Si–O bond cleavage in the borosilicate glass cluster model Si(OH)$_3$–OB(OH)$_3$⁻ by aqueous OH⁻, with 3 extra explicit water molecules and 1 M etchant, via an associative route other than the lowest route identified
functional: LC-ωPBE-D3(BJ)/SMD//B3LYP-D4
remark: this method missed its lab check; continuum solvation is poor at so high a charge
Gibbs energy barrier at 25 °C (largest rise from the reactants or any minimum reached first): 73.3 kJ/mol

a-SiO$_2$ (4.1 OH/nm²), (cyclopentadienyl)indium adsorbed, surface cell area 1.45 nm²
functional: transition-state theory on r2SCAN+rVV10
remark: not checked against measurements; one patch of a glass that a learned potential made; the reference surface relaxed to a lower form; the slab has a lower form
Arrhenius activation energy of molecular desorption (250 °C): 0.73 eV
log10 of the prefactor of molecular desorption in s⁻¹ (250 °C): 15.9
log10 of the rate constant of molecular desorption in s⁻¹ (150 °C): 7.2
log10 of the rate constant of molecular desorption in s⁻¹ (250 °C): 8.9
log10 of the rate constant of molecular desorption in s⁻¹ (350 °C): 10.0
log10 of the rate constant of molecular desorption in s⁻¹ (450 °C): 10.8

bare Cu(111), surface Cu atom (bonded to 9 Cu, and to Hf of the adsorbate; 0.3 Å below the adsorbate-free surface's top heavy atom) beside intact adsorbed HfI4, coverage 1.14 per nm²
functional: r2SCAN+rVV10
shortest bond length Cu-Cu: 2.35 Å
longest bond length Cu-Cu: 2.54 Å
bond length Cu-Hf (to the adsorbate): 2.39 Å

AlMe2Cl adsorbed on fluorinated bixbyite In2O3(111), with 3.4 bridging F per nm², coverage 0.56 per nm², reacted: split into AlC2H6 (on F and O) and Cl (on In), 1 Al-Cl bond opened
functional: rev-vdW-DF2//r2SCAN+rVV10
remark: not checked against measurements; counts from the monomer, though the vapour can be largely dimers; other products may be lower
reactive adsorption energy from the gas (negative if exothermic): -2.15 eV

H at an interstitial site in amorphous In-Ga oxide (In:Ga = 3:1 at. ratio), model 3 (180 atoms/cell), Fermi level at E$_C$, reservoir ½H$_2$
functional: DFT-r2SCAN
remark: a learned potential made the glass; not checked against measurements; the trap may ionise in a larger cell
formation energy at the most stable site (charge -1, as a hydroxyl beside two trapped electrons): 0.93 eV

rock-salt TaC (Fm$\bar{3}$m, No. 225), Sc dopant on a Ta site
functional: DFT-r2SCAN
remark: not checked against measurements
relaxation volume: 1.4 Å³
slope of the formation energy with tensile biaxial strain in the (001) plane: -47 meV/%
slope of the formation energy with tensile strain under uniaxial stress along [100]: -20 meV/%

gas-phase reaction H2O + cyclo[OSiH2OSiH2] → HOSiH2OSiH2OH, second reactant: a molecular model of a siloxane ring of two Si; surface modeled: silica
functional: CCSD(T)//ωB97X-D3(BJ)
remark: not checked against measurements
reaction enthalpy at 298 K: -124.0 kJ/mol

unpassivated, adsorbate-free Si(001) surface, 2×1, reaction Sb (second layer) + Si (top layer) → Sb (top layer) + Si (second layer) (direct exchange between the top two layers; the two bonded atoms swap places directly, with no adatom or vacancy to help), 2.36 nm² supercell
functional: transition-state theory on rev-vdW-DF2//r2SCAN+rVV10
remark: not checked against measurements; a bare dimer is flat rather than buckled in some state; its electronic state is in doubt
log10 of the rate constant of crossing the barrier in s⁻¹ (400 °C): 8.0
log10 of the rate constant of crossing the barrier in s⁻¹ (600 °C): 9.2
log10 of the rate constant of crossing the barrier in s⁻¹ (800 °C): 10.0
log10 of the rate constant of crossing the barrier in s⁻¹ (1000 °C): 10.5